According to DFT (r2SCAN), Ba4AgPbP in I212121 has a net magnetic moment μ of 0.0 μB per atom.